Calculated properties

| Formula | Case | Theory | Result |
|---|---|---|---|
| 1,3-cyclohexadiene on the Ru(0001) surface with 5.9 CH3/nm² preadsorbed | 1.02 nm² cell, chd: 1,3-cyclohexadiene | rev-vdW-DF2 | shortest bond from adsorbate C to surface Ru 2.18 Å; shortest bond from adsorbate H to surface Ru 1.91 Å; longest C-C bond length within the adsorbate 1.52 Å; C-H bond length within the adsorbate 1.15 Å |
| CH3N(CH2)CH3/RuAl(110) with mixed Al/Ru termination | - | rev-vdW-DF2 | shortest bond from adsorbate C to surface Ru 2.21 Å; shortest bond from adsorbate C to surface Al 2.48 Å; shortest bond from adsorbate N to surface Ru 2.17 Å; C-H bond length within the adsorbate 1.15 Å; longest C-N bond length within the adsorbate 1.48 Å |